Computed values

reaction Cu(hfac)2* → Cu(hfac)* + hfac* on Al-terminated θ-CuAl2(001) precovered with 21.9 Cu per nm², 1.83 nm² cell, hfac: hexafluoroacetylacetonate; harmonic transition-state theory on rev-vdW-DF2 (remark: this method missed its lab check on clean surfaces' barriers; the surface itself rearranges; the layer rearranges into a lower form than its reference; it may split as it lands; counts from the reactant's rearranged layer; the layer is metastable; only an estimate, as no saddle converged; may be too fast, as any rise to the separated fragments isn't counted); log10 of the forward rate constant in s⁻¹ at 200 °C 7.5; log10 of the forward rate constant in s⁻¹ at 300 °C 8.4; log10 of the forward rate constant in s⁻¹ at 400 °C 8.9
WOCl4* → WCl4* + O* step on Si-terminated t-WSi2(112) at a N(CH3)2 precoverage of 3.2 nm⁻², simulation cell of 1.24 nm² in the surface plane; harmonic transition-state theory on r2SCAN+rVV10//rev-vdW-DF2 (remark: the same calculation in rev-vdW-DF2 missed its lab check on clean surfaces' barriers; the barrier may be far too high, as the path may not begin at the reactant's lowest pose; the surface itself rearranges; the path may rise further; only an estimate, as no saddle converged; may be too fast, as any rise to the separated fragments isn't counted); log10 of the forward rate constant in s⁻¹ at 200 °C -2.9; log10 of the forward rate constant in s⁻¹ at 300 °C -0.1; log10 of the forward rate constant in s⁻¹ at 400 °C 1.9
C3H5⁺ channel of electron-impact ionization of gaseous Co(allyl)(CO)2, e⁻ + Co(allyl)(CO)2 → Co(CO)2 + C3H5⁺ + 2 e⁻; CCSD(T)//ωB97X-D3(BJ) (remark: not checked against measurements; some of this molecule's thresholds have a large triples correction); thermochemical onset at 0 K 11.18 eV
2H-aluminum nitride, substitutional sodium on the aluminum site (NaAl), defect charge +2, total spin 1, approximate point group C3v; DD-PBE0 on HSE06 geometries (remark: the ground state is unsure; may be spin-contaminated); net spin magnetization summed over all Al sites 0.01 electrons; net spin magnetization summed over all N sites 1.91 electrons; net spin magnetization summed over all Na sites 0.08 electrons
a-InGaZnO (In:Ga:Zn = 4:1:1), O atom (bonded to 1 In and 2 Ga; 2.60 Å from the defect) at interstitial H (charge +1; as a hydroxyl; nearest metals Ga at 2.7 Å, Ga at 2.7 Å, In at 2.8 Å, In at 2.8 Å and In at 3.0 Å); r2SCAN (remark: not checked against measurements; a learned potential made the glass; without the cell's charged background, about 0.2 eV higher per unit of positive charge; with the core hole its sign may differ); initial-state O 1s core-level binding energy shift relative to the O average in the defect-free film 0.31 eV; change in the atom's initial-state O 1s binding energy on introducing the defect 0.06 eV
aqueous cleavage of the Sn-O bond of Sn(OH)3-OGa(OH)2(H2O) (a cluster model of an oxide of In, Ga, Zn or Sn, such as IGZO or ITO) by water, hydrolysis in pure water, 3 additional explicit water molecules; ωB97M-V/SMD//B3LYP-D4 (remark: this method missed its lab check; includes the metal's uptake of water; the metal may hold too few waters; forms with a further bridge, which can be much lower, were left out); ΔEel(separated reactants → product complex) -115.4 kJ mol⁻¹
(2×1)-reconstructed Si0.5Ge0.5(100) surface with each dimer atom terminated by one chlorine atom, etch step (*Ge)2SiCl2 + H(g) → (*Ge)SiHCl2 + *Ge• (H• breaking the Si-Ge back bond, from the Si side; once the site has reacted with 1 Cl2), initial bond lengths of one Si at the site: Si–Cl 2.03, 2.09 Å and Si–Ge 2.37, 2.43 Å, 2.43 Å bond cleaved, 1.22 nm² cell; transition-state theory on HSE06-D3(BJ)//r2SCAN+rVV10 with a ωB97M-V cluster correction (remark: r2SCAN+rVV10 missed its lab check on barriers; a lower path may exist; for an etchant aimed at that atom, though a free one may go elsewhere; includes the strain of a crowded layer; one random arrangement of the alloy; semilocal DFT tends to lower or remove radicals' barriers; the saddle may be that of another motion); decadic logarithm of the barrier-crossing frequency per vacant site in s⁻¹ from the gas at 1 Torr and 25 °C 2.4; decadic logarithm of the barrier-crossing frequency per vacant site in s⁻¹ from the gas at 1 Torr and 250 °C 3.6; decadic logarithm of the barrier-crossing frequency per vacant site in s⁻¹ from the gas at 1 Torr and 600 °C 4.2
step (CH3)3CNH2* → CH3C(CH2)(CH3)NH2* + H* on COD-precovered Ru(0001) (1.3 COD/nm²), 1.59 nm² cell, cod: 1,5-cyclooctadiene; r2SCAN+rVV10//rev-vdW-DF2 (remark: the same calculation in rev-vdW-DF2 missed its lab check on clean surfaces' barriers); transition-state energy relative to the adsorbed reactant 0.72 eV
Ge atom dissolved interstitially in amorphous ZrO2, q = +4, midgap Fermi level, mean over the most stable site in each supercell; r2SCAN (remark: not checked against measurements; a learned potential made the glass); dissolution energy relative to bulk Ge -0.25 eV; solution energy relative to an isolated Ge atom -4.13 eV
the reaction Al(CH3)* → Al* + CH3* on Al-terminated D023-ZrAl3(110); RPBE//rev-vdW-DF2; transition-state energy relative to the adsorbed reactant 0.91 eV
α-In2Se3-type Al2SeTe2 QL, atomic order Se-Al-Te-Al-Te (bottom first), relative to the polar form with its fourfold metal at the bottom, AbCaB form (both metals sixfold, middle anion centred), own relaxed lattice; LDA (remark: not checked against measurements; rough, as the gap is nearly or fully closed; the gap closes away from the polar form, so it's sensitive to the k-mesh); E − E_polar -19.84 meV per 5-atom cell
amorphous SiO2 surface carrying 4.1 × 10¹⁴ OH/cm², band of the rock of CH3 bonded to N (mixed with the antisymmetric deformation of CH3 bonded to N; the highest in wavenumber of 3 such; one mode per cell) at the reacting site before the step O-H* + (O)2Hf(C5H5)(NMe2)* → (O)3Hf(C5H5)* + HNMe2 (earlier: HfCp(NMe2)3 binds at O-H and loses NMe2 as HNMe2, then the grafted group loses NMe2 as HNMe2 to another O-H), lateral cell size 1.5 nm²; r2SCAN+rVV10 (remark: one small patch, and a learned potential made the glass); relative contribution of the named vibration to the band 65 %
elementary step RhCl(PF3)2* + Al* → Rh(PF3)2* + AlCl* on Rh(211); harmonic transition-state theory on RPBE//rev-vdW-DF2 (remark: the barrier may be far too high, as the path may not begin at the reactant's lowest pose; the path may not begin at the reactant's pose; further bonds break past the saddle); log10 of the site-normalized backward rate constant in s⁻¹ at unit coverages, 300 °C -2.8
ordered Hf0.5Zr0.5O2 [Pc], pair made of an interstitial hydrogen atom and substitutional lanthanum on the hafnium site (H_i–La_Hf), polar orthorhombic phase, Hf and Zr in alternate (001) planes, charge +1, spin 1/2, about C1 symmetry, nucleus: O with 1 O at 2.07 Å, 1 Hf at 2.09 Å, 1 Zr at 2.11 Å and 1 La at 2.31 Å, with the most spin; HSE06 (remark: a lower, rearranged state exists); ¹⁷O principal hyperfine coupling constant (smallest in magnitude) 24.7 MHz; ¹⁷O principal hyperfine coupling constant (middle by magnitude) 25.7 MHz; ¹⁷O A-tensor eigenvalue of largest magnitude -231 MHz; core contribution to the ¹⁷O Fermi contact term 73.5 MHz
amorphous indium gallium oxide with an atomic In:Ga ratio of 2:1, O atom (bonded to 3 In and 1 Ga at 1.88 to 2.55 Å), defect-free quenched configuration #7; LAK on r2SCAN geometries (remark: such values missed their lab check; a learned potential made the glass); C_Q(¹⁷O) -2.58 MHz
amorphous In-Ga oxide (In:Ga = 1:2), Ga atom (bonded to 4 O; 2.68 Å from the defect) at an O vacancy holding one H (charge -1; as H on metal; the missing O was bonded to 2 In and 1 Ga; nearest metals In at 1.6 Å, Ga at 1.8 Å, In at 2.5 Å, Ga at 3.1 Å and Ga at 3.3 Å); HSE06 on r2SCAN geometries (remark: such values missed their lab check; a learned potential made the glass; metals trap two of the electrons, and in HSE06 such forms are almost never as stable as charge +1); ⁷¹Ga NMR quadrupolar coupling parameter C_Q -15.2 MHz
polar orthorhombic (Pca21) HfO2 with La on 3.12% of the cation sites and V on 3.12% of the cation sites, cell and ions relaxed to zero stress, single Hf30LaVO64 SQS cell; r2SCAN+rVV10; Born effective charge Z* of La (average) 4.36 e; Born effective charge Z* of Hf (average) 5.23 e; Born effective charge Z* of V (average) 5.61 e; Born effective charge Z* of O (average) -2.61 e
ZB gallium arsenide, pair made of a gallium-site vacancy and antisite arsenic on the gallium sublattice (VGa–AsGa), charge -2, spin 1/2, about Cs symmetry, nucleus: As with 4 As at 2.50 to 2.58 Å, part of the defect, 2.58 Å from the atom with the most spin; HSE06 (remark: the isotropic part lacks core polarization; in a test radical the isotropic part was over 25% off the all-electron value); smallest-magnitude principal value of the ⁷⁵As hyperfine tensor 2515 MHz; ⁷⁵As A-tensor principal value (second largest in magnitude) 2519 MHz; ⁷⁵As A-tensor principal value A3 (ordered by increasing magnitude) 2567 MHz
monoclinic gallium oxide, substitutional gold on the gallium site (AuGa), Ga site type: 6 × O at mean 2.00 Å, spin polarization 0 μB at q = +2 and 1 μB at q = +1; HISS (remark: such barriers missed their lab check, and real ones can be far lower); Marcus barrier for conduction-band electron capture by the +2 charge state 0.75 eV
a-InGaZnO (In:Ga:Zn = 1:3:2), O atom (of a hydroxyl; neighbours Ga at 1.88 Å (which has 5 O), In at 2.59 Å (6 O); H at 0.968 Å; 0.97 Å from the defect) at interstitial H (charge +1; as a hydroxyl; nearest metals Ga at 2.4 Å, Zn at 2.6 Å, In at 3.0 Å, Ga at 3.1 Å and Zn at 3.3 Å); LAK ΔSCF on r2SCAN geometries (remark: a learned potential made the glass; without the cell's charged background, about 0.2 eV higher per unit of positive charge); EB(O 1s) − ⟨EB(O 1s, defect-free film)⟩ 1.25 eV
amorphous gallium zinc oxide with an atomic Ga:Zn ratio of 5:1, O atom (bonded to 3 Ga; 3.31 Å from the defect) at interstitial H (charge +1; as a hydroxyl; nearest metals Ga at 2.3 Å, Ga at 2.3 Å, Ga at 2.5 Å, Ga at 3.3 Å and Ga at 3.3 Å); r2SCAN (remark: such values missed their lab check; a learned potential made the glass); C_Q(¹⁷O) 4.52 MHz; quadrupolar asymmetry parameter ηQ 0.49
amorphous indium gallium oxide with an atomic In:Ga ratio of 3:1, O atom (bonded to 2 In and 1 Ga at 1.95 to 2.11 Å), defect-free quenched configuration #7; LAK on r2SCAN geometries (remark: such values missed their lab check; a learned potential made the glass); C_Q(¹⁷O) 4.25 MHz
carbon (C) [Fd-3m], Na on an interstitial site at the Shockley partial with a 30° angle between Burgers vector and dislocation line, Burgers vector 1/6⟨112⟩, line along ⟨110⟩, glide plane (111), core structure: glide set, with its core atoms paired along the line, one defect per 10.1 Å of line; r2SCAN (remark: not checked against measurements); +1/0 charge-state transition energy at the dislocation core, referenced to the bulk valence band edge 2.81 eV; 0/-1 charge-state transition energy at the dislocation core, referenced to the bulk valence band edge 3.74 eV; ε(+1/0) − E_VBM in the bulk 3.20 eV; ε(0/-1) − E_VBM in the bulk 3.87 eV
monoclinic ZrO2 [P21/c], F on O's site next to Nb on Zr's site, charge 0, spin 1, on the O site with 3 Zr at a mean 2.09 Å, about C1 symmetry, nucleus: Zr with 7 O at 2.06 to 2.27 Å, 3.38 Å from the atom with the most spin; PBEsol on HSE06 geometries (remark: hardly checked against measurements for such a metal; the isotropic part lacks core polarization); ⁹¹Zr anisotropic hyperfine coupling constant b (A∥ = a + 2b) 0.20 MHz
silicon (Si) [Fd-3m], O dopant on the Si lattice site at the Shockley partial with 90° between its line and Burgers vector, Burgers vector 1/6⟨112⟩, line along ⟨110⟩, glide plane (111), core structure: glide set, with the double-period reconstruction, one defect per 15.4 Å of line; r2SCAN; nearest-neighbor distance of O in bulk, q = 0 1.69 angstrom; Löwdin charge of O in the bulk, charge state 0 -0.78 e; bulk defect relaxation volume (q = 0) -13.0 Å^3
hexagonal La2O3 [P-3m1], Zn on La's site, charge 0, spin 1/2, about Cs symmetry; DD-PBE0 on HSE06 geometries (remark: a lower, rearranged state exists); net spin magnetization summed over all La sites -0.01 electrons; net spin magnetization summed over all O sites 1.01 electrons; net spin magnetization summed over all Zn sites 0.00 electrons
clean (111) surface of aluminum, surface Al atom (bonded to 8 Al, and to O of the adsorbate; level with the adsorbate-free surface's top heavy atom; one of 2 alike) beside the adsorbed product of the step OMe* → O* + CH3* (earlier: OMe is adsorbed alone), surface coverage 0.91 nm⁻²; r2SCAN+rVV10 (remark: the product may have lower forms); shortest Al–Al bond 2.79 angstrom; longest Al–Al bond length 2.89 angstrom; length of the Al-O bond to the adsorbed species 1.83 angstrom
amorphous In-Ga-Zn oxide (In:Ga:Zn = 10:1:1), O atom (of those within 4 Å) whose 1s level changes most at an O vacancy (charge +2); r2SCAN ΔSCF (remark: not checked against measurements; a learned potential made the glass; some sites aren't minima in HSE06; some sites include a lasting rearrangement of the glass); site-to-site variation (1σ) in the O 1s core-level shift across 33 sites 0.41 eV
reaction Ir(MeCp)(cod)* → Ir(MeCp)* + cod* on Ir(111) precovered with 5.0 O per nm², 1.61 nm² cell, cod: 1,5-cyclooctadiene; optB88-vdW//rev-vdW-DF2 (remark: the same calculation in rev-vdW-DF2 missed its lab check on clean surfaces' barriers; the barrier may be too high, as the path starts above the reactants' lowest state; DFT didn't follow the whole path); transition-state energy relative to the adsorbed reactant 2.31 eV; ETS − E(gas-phase reactant) 0.66 eV
a free-standing (001) film of 4 cation layers cut from tetragonal (P42/nmc) HfO2, indexed on a 3.6 × 3.6 × 5.2 Å cell, with 2 × (O replaced by 2 F) on each face per 25 Å² cell; HSE06 on r2SCAN+rVV10 geometries (remark: not checked against measurements; the film left that phase as it relaxed, and what it became depends on the search; the k-mesh can miss a band edge); EA (average of both surfaces) 2.65 eV
gas-phase abstraction Ti(CH3CH(CH3)O)4 + OH → Ti(CH3CH(CH3)O)3(CH3C(CH3)O) + H2O; PW6B95-D3(BJ)//ωB97X-D3(BJ) (remark: the same calculation in ωB97M-V missed its lab check on transition metals' reaction enthalpies); ΔrH(298 K) -120.0 kJ mol⁻¹
a Si vacancy with added 2 H near the interface of SiO2 on the polar faces of 4H-SiC, 0.7 Å into the 4H-SiC from interface 1, the Si face, (0001), of 4H-SiC against SiO2; HSE06 (remark: one site in one model); net spin polarization N↑ − N↓ in charge state -1 1 μB; Hirshfeld spin population of the most spin-polarized atom, C, charge state -1 0.59 μB